First-principles data

We ran transition-state theory on rev-vdW-DF2//r²SCAN+rVV10 on the reaction [C10H22Si]H* + RuO4 → [C10H22Si]ORuO2(OH)* at a full inhibitor layer of (dimethylamino)dimethyl(octyl)silane (bound by SiMe2(nOct)(NMe2) + H* → SiC10H23* + C2H7N; 2.8 per nm²) on amorphous SiO₂ with 4.1 OH per 100 Å² of surface (surface cell area 1.45 nm², p = 10 Pa) (remark: not checked against measurements; one patch of a glass that a learned potential made; the reference layer relaxed to a lower form; the slab has a lower form; with estimated vibrations) and found that its base-10 logarithm of the per-site net rate in s⁻¹ at 150 °C, assuming no competing reactions is -5.0, its base-10 logarithm of the per-site net rate in s⁻¹ at 250 °C, assuming no competing reactions is -4.1 and its base-10 logarithm of the per-site net rate in s⁻¹ at 350 °C, assuming no competing reactions is -5.1.
When the reaction Al(iBu)3 → C12H26Al* + H* (by C-H scission; Al(iBu)3 = triisobutylaluminium) at a full inhibitor layer of aniline (bound by aniline → C6H6N* + ½ H2; 1.9 per nm²) on clean ruthenium (0001) surface (surface cell area 1.57 nm², p = 10 Pa) is calculated with transition-state theory on rev-vdW-DF2//r²SCAN+rVV10 (remark: not checked against measurements; assumes that the H is carried off; with estimated vibrations), the base-10 logarithm of the per-site net rate in s⁻¹ at 150 °C, assuming no competing reactions is -1.5, the base-10 logarithm of the per-site net rate in s⁻¹ at 250 °C, assuming no competing reactions is 1.3 and the base-10 logarithm of the per-site net rate in s⁻¹ at 350 °C, assuming no competing reactions is 2.3.
When the reaction Hf(NMe2)4 → C8H23HfN4* + H* (by C-H scission; Hf(NMe2)4 = tetrakis(dimethylamido)hafnium) at a full inhibitor layer of benzenethiol (bound by PhSH → C6H5S* + ½ H2; 2.0 per nm²), less one molecule per cell, on clean tungsten (110) surface (surface cell area 1.48 nm², p = 10 Pa) is calculated with transition-state theory on optB88-vdW//r²SCAN+rVV10 (remark: not checked against measurements; assumes that the H is carried off; with estimated vibrations), the base-10 logarithm of the per-site net rate in s⁻¹ at 150 °C, assuming no competing reactions is 4.1, the base-10 logarithm of the per-site net rate in s⁻¹ at 250 °C, assuming no competing reactions is 4.1 and the base-10 logarithm of the per-site net rate in s⁻¹ at 350 °C, assuming no competing reactions is 4.0.
When the reaction Hf(NMe2)4 → HfC8H24N4(H)* (in which the surface's O-H bond parts, with what it took from the surface in brackets; Hf(NMe2)4 = tetrakis(dimethylamido)hafnium) at a full inhibitor layer of benzotriazole (bound by benzotriazole + OH* → C6H4N3* + H2O; 4.2 per nm²) on amorphous HfO₂ with 6.7 OH per 100 Å² of surface (surface cell area 1.19 nm², p = 10 Pa) is calculated with transition-state theory on r²SCAN+rVV10 (remark: not checked against measurements; a product has no bond to the surface, and might desorb; includes a rearrangement of the surface; one patch of a glass that a learned potential made; other bonds change too; the inhibitors move aside, over an unknown barrier; with estimated vibrations), the base-10 logarithm of the per-site net rate in s⁻¹ at 150 °C, assuming no competing reactions is -23.4, the base-10 logarithm of the per-site net rate in s⁻¹ at 250 °C, assuming no competing reactions is -20.0 and the base-10 logarithm of the per-site net rate in s⁻¹ at 350 °C, assuming no competing reactions is -17.6.